DFT results

With DD-r2SCAN, we obtain for a Sn–vacancy defect pair (SnSi–VO) in quartz (O2Si) in No. 154 (net spin 1 μB at charge -1 and 0 μB at charge -2) (remark: the same atoms are lower as another defect; such values missed their lab check) a vertical luminescence energy for conduction-band electron capture, initial defect charge -1 of 0.06 eV, a vertical optical ionization energy, electron to the conduction band, initial charge state -2 of 2.87 eV, a vertical optical emission energy, defect to valence band, charge -2 before capture of 7.71 eV and a vertical photoionization energy for hole emission from charge state -1 of 10.52 eV.